First-principles data

formula & method & remark & result \\
\hline
Cd(0001) on Na2O(111) (antifluorite structure) & r2SCAN+rVV10 & this method failed a lab check: a work of adhesion's change between two substrates & work of separation 0.51 J/m²; work of adhesion (at most twice the metal's surface energy) 0.51 J/m²; contact angle 84 degrees \\
Ti$_3$AlC(110)/CaMg$_2$Sb$_2$(0001) & r2SCAN+rVV10 & - & shortest distance across 2.74 Å; interface dipole 0.68 eV \\